{"formula": "ordered Ta₀.₅Nb₀.₅P", "sg": "P6̄m2", "case": "(0001) plane strained biaxially by +2.25%", "xc": "LDA", "remark": "doubtful", "density of states within about 0.2 eV of the Fermi energy [states/eV per atom]": 0.227}
{"formula": "TaSnS₃Se", "sg": "P3m1", "xc": "PBEsol", "density of states within about 0.2 eV of the Fermi energy [states/eV per atom]": 0.438}
{"formula": "TiMoTe₄ (titanium molybdenum telluride)", "sg": "P6̄m2", "xc": "r2SCAN+SOC", "density of states within about 0.2 eV of the Fermi energy [states/eV per atom]": 0.238}
{"formula": "TaVO₄ (tantalum vanadium oxide)", "sg": "Cmmm", "xc": "PBE", "density of states within about 0.2 eV of the Fermi energy [states/eV per atom]": 0.496, "near-EF spin polarization [%]": 91.39, "largest local spin magnetic moment μ_spin [μB]": 1.938}
{"formula": "BaScInSi₂ (barium scandium indium silicide)", "sg": "Cmmm", "case": "(001) plane strained biaxially by +1.2%", "xc": "r2SCAN", "density of states within about 0.2 eV of the Fermi energy [states/eV per atom]": 0.441}
{"formula": "NbWCN", "sg": "P3m1", "xc": "PBEsol", "density of states within about 0.2 eV of the Fermi energy [states/eV per atom]": 0.140}
{"formula": "WMo", "sg": "Cmmm", "case": "-2% biaxial strain in the (100) plane", "xc": "LDA (VWN)", "density of states within about 0.2 eV of the Fermi energy [states/eV per atom]": 0.542}
{"formula": "TaMoS₄ (tantalum molybdenum sulfide)", "sg": "P6̄m2", "case": "(0001) plane strained biaxially by +3.6%", "xc": "PBE+D3(BJ)", "density of states within about 0.2 eV of the Fermi energy [states/eV per atom]": 0.416, "energy relative to the unstrained structure [meV/atom]": 35.53, "direction-averaged in-plane stress σip (positive for tension) [GPa]": 8.507}